Within B3LYP-D4/C-PCM, the second TS of F⁻-induced Ta–O bond scission in aqueous TaO(OH)<sub>2</sub>-OTaO(OH)<sub>2</sub> (a molecular model of Ta<sub>2</sub>O<sub>5</sub>) (3 further explicit waters, etchant at 1 mol/L, a path on which the metal first binds the new group; at this point: Ta-O breaks) is found to have a Ta-O bond distance (bond to the leaving group) of 3.350 Å and an imag. freq. (abs. value) of 37 cm-1.
Within ωB97X-D3(BJ), gaseous TaOI (name: iodooxotantalum) (remark: a ground state's spin is unsure) is found to have an interatomic distance d(Ta-O) of 1.699 Å, an interatomic distance d(Ta-I) of 2.630 Å and an I–Ta–O valence angle of 117 deg.
the first saddle point along the Ta–O bond-breaking path for TaO(OH)<sub>2</sub>-OTaO(OH)<sub>2</sub> (Ta<sub>2</sub>O<sub>5</sub> cluster model) + HF + H<sub>3</sub>O⁺ in water (3 further explicit waters, etchant at 1 mol/L, its parts already together, a path on which the metal first binds the new group; at this point: Ta-F forms) was studied in B3LYP-D4/C-PCM, where its Ta-O bond distance (bond to the leaving group) equals 1.881 Å, its imag. freq. (abs. value) equals 126 cm-1, its interatomic distance r(Ta-F) for the developing bond equals 2.912 Å and its angle between the forming bond and the leaving-group bond equals 73 deg.
the first intermediate in the aqueous cleavage of the Ta-O bond of TaO(OH)2-OTaO(OH)2 (a cluster model of Ta2O5) by acetic acid (3 further explicit waters, etchant at 1 mol/L, a path on which the metal first binds the new group; at this point: with the bond whole and a new group other than water on the metal) was studied in B3LYP-D4/C-PCM, where its Ta-O bond distance (bond to the leaving group) equals 2.007 Å.